Simulation summary

crystal & symmetry & method & result \\
\hline
orthorhombic Ti6TaCo5 & Immm, orthorhombic & r2SCAN meta-GGA & shortest Ti–Co distance 2.56 angstrom; shortest Ti–Ta distance 2.66 angstrom \\
tetragonal Sr2Pd3GaSb4 & P-4m2, tetragonal & r2SCAN meta-GGA & mass per unit volume 7.25 g cm⁻³ \\